First-principles data

Crystal & Case & Method & Remark & Reaction enthalpy at 298 K [eV] \\
\hline
Mo(CH$_{2}$CHCH$_{2}$)$_{4}$(g) + 6 O$_{2}$(g) → Mo(s) + 12 CO(g) + 10 H$_{2}$(g) & - & ωB97M-V with measured sublimation enthalpies & this method missed its lab check & -16.68 \\
reaction Co(iPr-amd)2(g) → Co(s) + HiPr-amd(g) + CH3CCH(g) + 2 CH3CN(g) + 1/2 C2H4(g) + 2 H2(g) & HiPr-amd: N,N'-diisopropylacetamidine, iPr-amd: N,N'-diisopropylacetamidinate & ωB97M-V with measured sublimation enthalpies & this method missed its lab check & 3.97 \\
the reaction 2 RuCl4(g) + 14 SiH3Cl(g) → Ru2Si3(s) + 11 SiCl2(g) + 21 H2(g) & - & ωB97M-V with measured sublimation enthalpies and rev-vdW-DF2's formation energy of the solid & this method missed its lab check & -0.39 \\
the reaction IrH(PF3)4(g) + CH3OH(g) + 7/4 O2(g) → Ir(s) + 4 PF3(g) + CO2(g) + 5/2 H2O(g) & - & ωB97M(2) with measured sublimation enthalpies & the same calculation in ωB97M-V missed its lab check & -5.00 \\